Calculations on AlSnO3 (P-31m) with DD-PBE0+SOC yield a calculated band gap of 4.30 eV.